Heusler GaNi2Zr (space group Fm-3m) by r²SCAN → E_f -0.54 eV/atom
hexagonal CaRh6Sb4 (space group P-6m2) by r²SCAN+rVV10 → E_f -0.61 eV/atom
tetragonal Pb8Te (space group I4/mmm) by r²SCAN → E_f 0.00 eV/atom
tetragonal Cu2Ga3Mg (space group P4mm) by r²SCAN → E_f -0.08 eV/atom
monoclinic lanthanum nickel manganite by r²SCAN+U → E_f -2.84 eV/atom
orthorhombic NbPRu (space group Pnma) by r²SCAN → E_f -0.93 eV/atom
hexagonal Al3RuSc2 (space group P63/mmc) by r²SCAN → E_f -0.70 eV/atom
trigonal Ni10P3Sn (space group P-3m1) by r²SCAN → E_f -0.42 eV/atom
cubic Dy6Mn23 (space group Fm-3m) by r²SCAN → E_f -0.11 eV/atom
hexagonal B2CaKPt6 (space group P6/mmm) by r²SCAN+rVV10 → E_f -0.53 eV/atom
orthorhombic Co2Hf2Si3Ti (space group Cmcm) by r²SCAN → E_f -0.79 eV/atom
anti-CdCl2-type diyttrium carbide by r²SCAN → E_f -0.42 eV/atom